Computed values

| crystal | symmetry | theory | result |
|---|---|---|---|
| MnAuSe$_{2}$ | R$\bar{3}$m | r2SCAN meta-GGA | electron occupation of the 3d subshell per manganese atom 5.3; centre of gravity of the occupied Mn 3d states with respect to the Fermi energy -3.41 eV; electron occupation of the 5d subshell per gold atom 9.6; centre of gravity of the occupied Au 5d states with respect to the Fermi energy -3.11 eV; electron occupation of the 4p subshell per selenium atom 4.7; centre of gravity of the occupied Se 4p states with respect to the Fermi energy -3.34 eV |
| Ba$_{2}$Pt$_{3}$CuZn$_{4}$ | P$\bar{4}$m2 | r2SCAN meta-GGA | electron occupation of the 3d subshell per zinc atom 10; centre of gravity of the occupied Zn 3d states with respect to the Fermi energy -7.31 eV |
| Ca$_{2}$NbPt$_{4}$Ge$_{3}$ | P$\bar{4}$m2 | r2SCAN meta-GGA | electron occupation of the 4d subshell per niobium atom 4.3; centre of gravity of the occupied Nb 4d states with respect to the Fermi energy -2.82 eV; electron occupation of the 5d subshell per platinum atom 9.0; centre of gravity of the occupied Pt 5d states with respect to the Fermi energy -4.14 eV; electron occupation of the 4s subshell per germanium atom 1.5; centre of gravity of the occupied Ge 4s states with respect to the Fermi energy -9.42 eV |
| Rb$_{2}$AcTa$_{2}$O$_{7}$ | I4/mmm | r2SCAN meta-GGA | electron occupation of the 5d subshell per tantalum atom 2.5; centre of gravity of the occupied Ta 5d states with respect to the Fermi energy -6.86 eV; electron occupation of the 2p subshell per oxygen atom 4.9; centre of gravity of the occupied O 2p states with respect to the Fermi energy -6.39 eV |
| Sc$_{4}$ZnGa | P2$_{1}$/m | r2SCAN meta-GGA | electron occupation of the 3d subshell per scandium atom 1.9; centre of gravity of the occupied Sc 3d states with respect to the Fermi energy -1.41 eV; electron occupation of the 3d subshell per zinc atom 9.9; centre of gravity of the occupied Zn 3d states with respect to the Fermi energy -7.23 eV; electron occupation of the 4s subshell per gallium atom 1.3; centre of gravity of the occupied Ga 4s states with respect to the Fermi energy -6.64 eV |
| LaY$_{2}$Ga | P4/mmm | r2SCAN meta-GGA | electron occupation of the 4s subshell per gallium atom 1.2; centre of gravity of the occupied Ga 4s states with respect to the Fermi energy -6.33 eV; electron occupation of the 4p subshell per gallium atom 2.3; centre of gravity of the occupied Ga 4p states with respect to the Fermi energy -1.85 eV |
| La2Ni4AgSn3 | P-4m2 | r2SCAN meta-GGA | electron occupation of the 5d subshell per lanthanum atom 2.2; centre of gravity of the occupied La 5d states with respect to the Fermi energy -2.32 eV; electron occupation of the 4f subshell per lanthanum atom 0.2; centre of gravity of the occupied La 4f states with respect to the Fermi energy -1.59 eV; electron occupation of the 3d subshell per nickel atom 8.9; centre of gravity of the occupied Ni 3d states with respect to the Fermi energy -1.56 eV |
| Ba2SeS | R3m | r²SCAN+rVV10 | electron occupation of the 5p subshell per barium atom 6.0; occupied Ba 5p band center relative to the valence band maximum -12.04 eV; electron occupation of the 4p subshell per selenium atom 5.5; occupied Se 4p band center relative to the valence band maximum -0.71 eV; electron occupation of the 3p subshell per sulfur atom 5.5; occupied S 3p band center relative to the valence band maximum -1.23 eV |
| FeCrO$_{2}$Cl$_{2}$ | Pmm2 | r²SCAN+U+rVV10 | electron occupation of the 3d subshell per iron atom 5.7; occupied Fe 3d band center relative to the valence band maximum -6.55 eV; electron occupation of the 3d subshell per chromium atom 4.1; occupied Cr 3d band center relative to the valence band maximum -2.56 eV; electron occupation of the 2p subshell per oxygen atom 5.1; occupied O 2p band center relative to the valence band maximum -3.92 eV |
| Cs2UI4Br2 | P-1, triclinic | r²SCAN+U | electron occupation of the 5p subshell per cesium atom 6.0; occupied Cs 5p band center relative to the valence band maximum -7.54 eV; electron occupation of the 6d subshell per uranium atom 2.4; electron occupation of the 5f subshell per uranium atom 2.8; occupied U 5f band center relative to the valence band maximum -0.80 eV; electron occupation of the 5p subshell per iodine atom 5.4 |
| TlPdF$_{6}$ | P$\bar{1}$ | r2SCAN meta-GGA | electron occupation of the 6s subshell per thallium atom 0.7; occupied Tl 6s band center relative to the valence band maximum -6.32 eV; electron occupation of the 6p subshell per thallium atom 0.5; occupied Tl 6p band center relative to the valence band maximum -4.47 eV; electron occupation of the 4d subshell per palladium atom 7.9; occupied Pd 4d band center relative to the valence band maximum -2.89 eV |
| Ti$_{3}$Zn$_{2}$Al$_{2}$ | Cmmm | r2SCAN meta-GGA | electron occupation of the 3d subshell per titanium atom 3.1; centre of gravity of the occupied Ti 3d states with respect to the Fermi energy -1.51 eV; electron occupation of the 3d subshell per zinc atom 9.9; centre of gravity of the occupied Zn 3d states with respect to the Fermi energy -7.47 eV; electron occupation of the 3p subshell per aluminum atom 2.6; centre of gravity of the occupied Al 3p states with respect to the Fermi energy -3.08 eV |